Sr2Rh4Sn3 (space group Cmce) by DFT (r2SCAN) => heat of formation -0.6 eV per atom
monoclinic CrVTe4 (space group C2/m, No. 12) by r²SCAN+rVV10 => ρ × λ (worst axis) 47.3 ×10⁻¹⁶ Ω m², degree of spin polarization of the current -27 %
Cs3ZnH5 (space group I4/mcm) by r²SCAN shifted to the HSE06 gap => static refractive index n(0) 1.75, high-frequency dielectric constant ε∞ 3.06, n at 589 nm 1.80, Δn(λ → ∞) 0.016, Δn at 589 nm 0.019, Abbe no. 22
Ti4Au2Ga5 (space group P2/m) by DFT (r2SCAN) => density of electronic states at εF 0.44 per eV per atom
monoclinic C14H17NO3S (space group P21, No. 4) by r²SCAN+rVV10 => mean C Bader volume 10.7 Å^3, mean H Bader volume 5.8 Å^3, mean O Bader volume 17.3 Å^3, mean N Bader volume 12.9 Å^3, mean S Bader volume 5.1 Å^3
monoclinic Cr2Os3Ir3 (space group Pm, No. 6) by DFT (r2SCAN) => V/N 14 Å^3/atom
Ba2Au6SnSi (space group R-3m) by DFT (r2SCAN) => interband ε2 at 0.5 eV 64, interband ε2 at 0.75 eV 54, interband ε2 at 1 eV 31, interband ε2 at 1.25 eV 23, interband ε2 at 1.5 eV 21, interband ε2 at 2 eV 15
monoclinic Fe16SiC4 (space group C2/m, No. 12) by DFT (r2SCAN) => Drude plasma energy ħΩ_p 2.80 eV, Fermi velocity vF (rms) 2.42 ×10⁵ m/s, ρ0λ product 17.8 ×10⁻¹⁶ Ω m², ωp,min 2.66 eV, ωp,max 2.99 eV, resistivity scaling figure of merit ρλ for the best axis 16.1 ×10⁻¹⁶ Ω m²
monoclinic CsCuFe2Br8 (space group C2/m, No. 12) by r²SCAN+U+rVV10 shifted to the HSE06 gap => calculated energy difference ΔE (absorption onset minus band gap) 0.04 eV, threshold energy for direct absorption of 10 per micrometer 1.97 eV, linear absorption coefficient (direct transitions, 589 nm) 22 per μm, limiting efficiency of a 0.5-micrometre-thick solar cell based on the direct absorption spectrum 25.2 %
monoclinic C2H9Ag2N2S3Sb (space group Pc, No. 7) by r²SCAN+rVV10 => effective mass of electrons at an angle of 7° to the crystallographic a axis 0.46 m_e, electron m* at 7° relative to the a–b plane normal 3.3 m_e, effective mass of electrons along the crystallographic b axis 25 m_e
Ti2AuC MAX phase by DFT (r2SCAN) => elastic tensor component C11 268 GPa, elastic tensor component C12 142 GPa, elastic tensor component C13 100 GPa, elastic tensor component C33 326 GPa, elastic tensor component C44 55.4 GPa
monoclinic CoPd8Zn2 (space group C2/m, No. 12) by DFT (r2SCAN) => mean Co Bader volume 11.3 Å^3, mean Pd Bader volume 15.6 Å^3, mean Zn Bader volume 11.0 Å^3
orthorhombic Y2Mg3Co2 (space group Cmmm, No. 65) by DFT (r2SCAN) => elastic tensor component C11 89.1 GPa, elastic tensor component C12 29.4 GPa, elastic tensor component C13 40.5 GPa, elastic tensor component C22 83.0 GPa, elastic tensor component C23 36.3 GPa, elastic tensor component C33 77.5 GPa
trigonal KGaGeO4 (space group P31c, No. 159) by DFT (r2SCAN) => nearest-neighbour Ge–O distance 1.73 Å, nearest-neighbour Ga–O distance 1.82 Å, nearest-neighbour K–O distance 2.93 Å
orthorhombic Bi2GeO5 (space group Cmc21, No. 36) by DFT (r2SCAN) => m*_DOS (electrons) 0.62 m_e, effective DOS Nc (T = 300 K) 1.2e+19 cm^-3, gap to the next-higher conduction band 1.10 eV, mh 2.0 m_e, hole DOS mass mdh 2.8 m_e, VB effective density of states at room temperature 1.2e+20 cm^-3
Na2AgTiF8 (space group Cmmm) by DFT (r2SCAN) => nearest-neighbour Ti–F distance 1.86 Å, nearest-neighbour Ag–F distance 2.00 Å, nearest-neighbour Na–F distance 2.24 Å